According to SCAN+rVV10, a neutral vacant Ag site (Va_Ag) (site 2 of 2) in AgH2SO5 [P-1] (36-atom cell, from the pure elements) (remark: doubtful: it includes the strain energy of another functional's geometry) has an E_f of 1.93 eV.
At the mBEEF level, a neutral native Ca interstitial (Ca_i) in CaScIn6 [P4/mmm] (32-atom cell, from the pure elements) (remark: doubtful: it includes the strain energy of another functional's geometry) shows an E_f of 1.92 eV.
According to r2SCAN meta-GGA, a neutral O vacancy (2-fold site) in ZnSiO3 [R32] (40-atom cell, from the pure elements) has an E_f of 6.49 eV.
According to DFT (PBEsol), a neutral O vacancy (site 2 of 4) in CuInW2O8 [P2] (24-atom cell, from the pure elements) has an E_f of 4.88 eV.
At the SevenNet-0 (machine-learned potential) level, neutral N in an interstitial position (N_i) in YbGa2Al2 [I4/mmm] (25-atom cell, from the pure elements) shows an E_f of -0.49 eV.
At the DFT (PBEsol) level, a neutral vacant Zr site (Va_Zr) (site 2 of 3) in Zr3TaWC5 [Cm] (30-atom cell, from the pure elements) shows an E_f of 9.08 eV.
According to DFT (PBEsol), a neutral vacant O site (Va_O) (site 1 of 4) in Cu2ZnO4 [R3m] (28-atom cell, from the pure elements) has an E_f of 0.48 eV.
At the DFT (PBEsol) level, a neutral vacant In site (Va_In) (4-fold site) in Co3In7 [Im-3m] (40-atom cell, In-rich) shows an E_f of 2.32 eV.